[rev-vdW-DF2] alpha-cristobalite SiO2 (101) surface carrying 4.9 × 10¹⁴ single silanols/cm², band of the twist of CH2 bonded to two C (mixed with the bend of CH bonded to two C and Ir; the lower in wavenumber of 2 such; one mode per cell) at the reacting site after the step O-H* + Ir(MeCp)(chd) → O-Ir(chd)* + MeCpH (chd = 1,3-cyclohexadiene), A_cell = 1.6 nm² (remark: not checked against measurements; the product may have lower forms): IR intensity per cell with the field normal to the surface = 0.1 km/mol